Calculated properties

r²SCAN predicts that cubic CuFe4Nb (F-43m) has an average Bader volume per Nb atom of 14.2 Å^3, an average Bader volume per Fe atom of 12.2 Å^3 and an average Bader volume per Cu atom of 13.2 Å^3.